Co on the Y site in bixbyite Y$_{2}$O$_{3}$ (charge +2, spin 3, on the Y site with 6 O at a mean 2.28 Å, about C1 symmetry, nucleus: O with 3 Y at 2.25 to 2.35 Å, 2.85 Å from the atom with the most spin) was studied in HSE06 (remark: a lower, rearranged state exists), where its smallest-magnitude principal value of the ¹⁷O hyperfine tensor equals 13.8 MHz, its intermediate-magnitude principal value of the ¹⁷O hyperfine tensor equals 13.9 MHz, its largest-magnitude principal value of the ¹⁷O hyperfine tensor equals -47.6 MHz and its core correction A$_{1c}$ to the ¹⁷O Fermi-contact hyperfine coupling equals 17.3 MHz.
Within HSE06, F on the O site next to Zr on the Al site in α-Al$_{2}$O$_{3}$ (charge +1, spin 1/2, about C1 symmetry, nucleus: O with 3 Al at 1.84 to 1.95 Å and 1 Zr at 2.08 Å, 2.08 Å from the atom with the most spin) is found to have a smallest-magnitude principal value of the ¹⁷O hyperfine tensor of 4.15 MHz, an intermediate-magnitude principal value of the ¹⁷O hyperfine tensor of 4.62 MHz, a largest-magnitude principal value of the ¹⁷O hyperfine tensor of -8.87 MHz and a core correction A$_{1c}$ to the ¹⁷O Fermi-contact hyperfine coupling of 2.23 MHz.
Within HSE06, Cr on the Hf site in HfZrO$_{4}$ (Pc) (polar orthorhombic phase, Hf and Zr in alternate (001) planes, charge +1, spin 1/2, about C1 symmetry, nucleus: O with 2 Zr at 2.12 to 2.39 Å, 1 Cr at 2.13 Å and 1 Hf at 2.26 Å, 2.13 Å from the atom with the most spin) (remark: may be spin-contaminated) is found to have a smallest-magnitude principal value of the ¹⁷O hyperfine tensor of 1.99 MHz, an intermediate-magnitude principal value of the ¹⁷O hyperfine tensor of -2.69 MHz, a largest-magnitude principal value of the ¹⁷O hyperfine tensor of 7.87 MHz and a core correction A$_{1c}$ to the ¹⁷O Fermi-contact hyperfine coupling of -1.07 MHz.
Ir on the Hf site in monoclinic HfO$_{2}$ (P2$_{1}$/c) (charge -2, spin 1/2, about C1 symmetry, nucleus: O with 2 Hf at 1.94 to 1.95 Å, 2.96 Å from the atom with the most spin) was studied in HSE06 (remark: this charge is never the stable one), where its smallest-magnitude principal value of the ¹⁷O hyperfine tensor equals -1.72 MHz, its intermediate-magnitude principal value of the ¹⁷O hyperfine tensor equals -1.83 MHz, its largest-magnitude principal value of the ¹⁷O hyperfine tensor equals -6.35 MHz and its core correction A$_{1c}$ to the ¹⁷O Fermi-contact hyperfine coupling equals 0.94 MHz.
Al on the Si site next to S on the O site in quartz (SiO$_{2}$) (P3$_{2}$21) (charge +2, spin 1/2, about C1 symmetry, nucleus: O with 2 Si at 1.59 to 1.64 Å, 3.9 Å from the atom with the most spin) was studied in HSE06, where its smallest-magnitude principal value of the ¹⁷O hyperfine tensor equals -2.53 MHz, its intermediate-magnitude principal value of the ¹⁷O hyperfine tensor equals -2.63 MHz, its largest-magnitude principal value of the ¹⁷O hyperfine tensor equals -4.68 MHz and its core correction A$_{1c}$ to the ¹⁷O Fermi-contact hyperfine coupling equals 0.37 MHz.
Li on Mg's site next to Sc on Mg's site in MgO (Fm-3m) (charge +1, spin 1/2, about Cs symmetry, nucleus: O with 6 Mg at 2.08 to 2.13 Å, 2.94 Å from the atom with the most spin, mean of 2 alike) was studied in HSE06 (remark: HSE06, which gave the structure, may spread the hole too far), where its smallest-magnitude principal value of the ¹⁷O hyperfine tensor equals 3.72 MHz, its intermediate-magnitude principal value of the ¹⁷O hyperfine tensor equals 3.76 MHz, its largest-magnitude principal value of the ¹⁷O hyperfine tensor equals -11.9 MHz and its core correction A$_{1c}$ to the ¹⁷O Fermi-contact hyperfine coupling equals 4.21 MHz.
Si on Ge's site next to a vacancy of Ge in rutile GeO2 (P42/mnm) (charge -2, spin 1, about C1 symmetry, nucleus: O with 3 Ge at 1.88 to 1.93 Å, 2.48 Å from the atom with the most spin) was studied in HSE06, where its smallest-magnitude principal value of the ¹⁷O hyperfine tensor equals -1.04 MHz, its intermediate-magnitude principal value of the ¹⁷O hyperfine tensor equals -1.36 MHz, its largest-magnitude principal value of the ¹⁷O hyperfine tensor equals -20.0 MHz and its core correction A$_{1c}$ to the ¹⁷O Fermi-contact hyperfine coupling equals 5.02 MHz.
Nb on the Zr site next to H at an interstitial site in m-ZrO$_{2}$ (charge +1, spin 1/2, about C1 symmetry, nucleus: O with 1 Nb at 2.08 Å and 3 Zr at 2.17 to 2.27 Å, 2.08 Å from the atom with the most spin) was studied in HSE06, where its smallest-magnitude principal value of the ¹⁷O hyperfine tensor equals 5.18 MHz, its intermediate-magnitude principal value of the ¹⁷O hyperfine tensor equals 6.77 MHz, its largest-magnitude principal value of the ¹⁷O hyperfine tensor equals -13.9 MHz and its core correction A$_{1c}$ to the ¹⁷O Fermi-contact hyperfine coupling equals 3.59 MHz.
Within HSE06, La on Hf's site next to interstitial H in HfSiO4 (I41/amd) (charge -1, spin 1/2, about C1 symmetry, nucleus: O with 1 Si at 1.64 Å and 2 Hf at 2.12 to 2.20 Å, 2.14 Å from the atom with the most spin) (remark: this charge is never the stable one) is found to have a smallest-magnitude principal value of the ¹⁷O hyperfine tensor of -18.1 MHz, an intermediate-magnitude principal value of the ¹⁷O hyperfine tensor of -18.1 MHz, a largest-magnitude principal value of the ¹⁷O hyperfine tensor of -42.6 MHz and a core correction A$_{1c}$ to the ¹⁷O Fermi-contact hyperfine coupling of 6.07 MHz.
Within HSE06, Mn on the La site in hexagonal La$_{2}$O$_{3}$ (P$\bar{3}$m1) (charge +2, spin 1, about C3v symmetry, nucleus: O with 6 La at 2.46 to 2.86 Å, 5.83 Å from the atom with the most spin, mean of 3 alike) is found to have a smallest-magnitude principal value of the ¹⁷O hyperfine tensor of -0.23 MHz, an intermediate-magnitude principal value of the ¹⁷O hyperfine tensor of -0.23 MHz, a largest-magnitude principal value of the ¹⁷O hyperfine tensor of -0.80 MHz and a core correction A$_{1c}$ to the ¹⁷O Fermi-contact hyperfine coupling of 0.11 MHz.
Tc on the Ti site in tetragonal SrTiO$_{3}$ (I4/mcm) (charge +2, spin 1/2, about C1 symmetry, nucleus: O with 1 Tc at 1.88 Å, 1 Ti at 2.10 Å and 2 Sr at 2.75 to 2.76 Å, 1.88 Å from the atom with the most spin) was studied in HSE06 (remark: some of the distortion may be the host's own), where its smallest-magnitude principal value of the ¹⁷O hyperfine tensor equals 9.45 MHz, its intermediate-magnitude principal value of the ¹⁷O hyperfine tensor equals 10.8 MHz, its largest-magnitude principal value of the ¹⁷O hyperfine tensor equals -37.8 MHz and its core correction A$_{1c}$ to the ¹⁷O Fermi-contact hyperfine coupling equals 12.2 MHz.
Within HSE06, Pt on the Ga site in beta-Ga$_{2}$O$_{3}$ (C2/m) (charge 0, spin 1/2, on the Ga site with 6 O at a mean 2.00 Å, about C1 symmetry, nucleus: O with 3 Ga at 1.89 to 2.11 Å and 1 Pt at 2.06 Å, 2.06 Å from the atom with the most spin) is found to have a smallest-magnitude principal value of the ¹⁷O hyperfine tensor of -9.55 MHz, an intermediate-magnitude principal value of the ¹⁷O hyperfine tensor of -9.74 MHz, a largest-magnitude principal value of the ¹⁷O hyperfine tensor of -18.4 MHz and a core correction A$_{1c}$ to the ¹⁷O Fermi-contact hyperfine coupling of 1.66 MHz.
Within HSE06, As on the O site in bixbyite In$_{2}$O$_{3}$ (Ia$\bar{3}$) (charge +2, spin 1/2, about C1 symmetry, nucleus: O with 4 In at 2.12 to 2.25 Å, 2.95 Å from the atom with the most spin) (remark: this charge is never the stable one) is found to have a smallest-magnitude principal value of the ¹⁷O hyperfine tensor of -8.43 MHz, an intermediate-magnitude principal value of the ¹⁷O hyperfine tensor of -8.66 MHz, a largest-magnitude principal value of the ¹⁷O hyperfine tensor of -35.7 MHz and a core correction A$_{1c}$ to the ¹⁷O Fermi-contact hyperfine coupling of 7.46 MHz.
Within HSE06, Mo on the Ti site in rutile TiO$_{2}$ (charge -1, spin 3/2, about D2h symmetry, nucleus: O with 2 Ti at 1.91 Å and 1 Mo at 2.05 Å, 2.05 Å from the atom with the most spin, mean of 2 alike) is found to have a smallest-magnitude principal value of the ¹⁷O hyperfine tensor of 2.70 MHz, an intermediate-magnitude principal value of the ¹⁷O hyperfine tensor of 4.57 MHz, a largest-magnitude principal value of the ¹⁷O hyperfine tensor of 5.12 MHz and a core correction A$_{1c}$ to the ¹⁷O Fermi-contact hyperfine coupling of -0.32 MHz.